First-principles data

Crystal  Space group  System  Theory  Calculated minimum direct band gap [eV]
HgPSe2S  -  two-dimensional crystal  HSE06@PBE  2.351
HfTiO4  P63  -  hybrid DFT (HSE06)  5.769